Formula & Space group & Case & Method & Remark & Result \\
\hline
thorium titanium boride (ThTiB$_4$) & Cmmm, no. 65 & - & r2SCAN+SOC & - & DOS within ~0.4 eV of E$_F$ 0.299 states/eV per atom \\
Hf$_2$Zr$_2$CN$_3$ & R$\bar{3}$m, no. 166 & neutral $\mathrm{V_{N}}$ (next to 6 Zr), 32-atom simulation cell & optB88-vdW & - & DOS within ~0.4 eV of E$_F$ 0.280 states/eV per atom \\
intermetallic HgIn & R$\bar{3}$m, no. 166 & neutral $\mathrm{V_{Hg}}$, 32-atom simulation cell & LDA & - & DOS within ~0.4 eV of E$_F$ 0.435 states/eV per atom \\
AuCd & R-3m & neutral Cd vacancy, 32-atom cell & WC & - & DOS within ~0.4 eV of E$_F$ 0.288 states/eV per atom \\
titanium indium carbide (Ti$_2$InC) & P6$_3$/mmc, no. 194 & $\mathrm{Cd_{In}}$, 1-in-8 replacement & r2SCAN+SOC & - & DOS within ~0.4 eV of E$_F$ 0.371 states/eV per atom \\
tungsten molybdenum nitride (WMoN) & I$\bar{4}$m2, no. 119 & neutral $\mathrm{V_{N}}$ (next to 2 Mo and 4 W), 30-atom simulation cell & PBEsol & - & DOS within ~0.4 eV of E$_F$ 0.570 states/eV per atom \\
Zr4Al2CN & P-3m1 & P substituting for C, 1 in 4 & optB88-vdW & - & DOS within ~0.4 eV of E$_F$ 0.393 states/eV per atom \\
CrPtSe4 & P-3m1 & - & LDA & - & DOS within ~0.4 eV of E$_F$ 0.379 states/eV per atom; electron spin polarization in an energy window around E$_F$ 55.28 %; highest spin moment of any atom 2.528 μB \\
iridium palladium silicide (IrPdSi$_2$) & Pmn2$_1$, no. 31 & (100) slab, 7.0 Å slab & PBEsol & - & DOS within ~0.4 eV of E$_F$ 0.426 states/eV per atom \\
InBP$_2$ & P3m1, no. 156 & $\mathrm{Zn_{In}}$, 1-in-9 replacement & r2SCAN & doubtful: the average over energy may be far from the value at the Fermi level itself, and can even change the other way & DOS within ~0.4 eV of E$_F$ 0.106 states/eV per atom \\
TaPt$_2$S$_4$Se$_2$ & P$\bar{3}$m1, no. 164 & $\mathrm{P_{Se}}$, 1-in-8 replacement & vdW-DF-C09 & - & DOS within ~0.4 eV of E$_F$ 0.332 states/eV per atom \\
intermetallic SrAl$_4$ & I4/mmm, no. 139 & $\mathrm{Ba_{Sr}}$, 1-in-5 replacement & PBE & - & DOS within ~0.4 eV of E$_F$ 0.285 states/eV per atom \\